## ordered Hf₀.₂₅Zr₀.₂₅Ti₀.₅PdCuAl (#121)
PET-MAD-S 1.6 (machine-learned potential) results
excess enthalpy over a mechanical mixture of P-4m2 HfTiPd₂Cu₂Al₂ and P-4m2 ZrTiPd₂Cu₂Al₂: 0.291 meV atom⁻¹